crystal & space group & system & method & remark & work function φ [eV] \\
\hline
YRuSn2 & - & (001) film, about 11 Å thick (on the ordered crystal's own axes) & DFT (PBEsol) & - & 4.08 \\
BeSe & - & As substituting for Se in a sheet, 3.12% As & DFT (r2SCAN) & doubtful & 5.77 \\
LaY$_{3}$In$_{2}$ & - & (110)-oriented film, film thickness ca. 9 Å, Miller–Bravais indices {10-10} in the hexagonal parent, Al substitution at the outermost In positions & HSEsol & - & 3.53 \\
PdNiTe(010) surface & Pnma & 7.5 Å thick film & DFT (PBEsol) & - & 4.73 \\
Co$_{2}$AgAl(11$\bar{2}$0) surface & P$\bar{6}$m2 & 8.0 Å thick film & hybrid DFT (HSE06) & doubtful: the run may have ended in a false, metastable or unconverged electronic or spin state & 4.22 \\
MgTiZn$_{2}$(110) surface & Fm$\bar{3}$m & 6.7 Å thick film & DFT (LDA) & - & 4.60 \\
scandium oxyiodide & - & F incorporated on the O sublattice ($\mathrm{F_{O}}$) (site 2 of 2) in a sheet, 1 in every 8 substituted & DFT (r2SCAN) & - & 3.59 \\
Hf$_{2}$Zr$_{7}$(10$\bar{1}$0) surface & P$\bar{6}$2m & 14.9 Å thick film & HSE12s & - & 4.27 \\
MgIn$_{6}$Sn$_{2}$(11$\bar{2}$0) surface & P$\bar{3}$m1 & 7.8 Å thick film & optB88-vdW & - & 3.85 \\
RhNi3Al4 & P4/mmm & (110) surface, 4.1 Å film & DFT (PBEsol) & - & 4.81 \\
tungsten digermanide(101) surface & I4/mmm & 15.3 Å thick film & DFT (PBEsol) & - & 4.86 \\
TiRu$_{4}$Ge$_{3}$(100) surface & I4/mmm & 8.5 Å thick film & hybrid DFT (HSE06) & - & 4.68 \\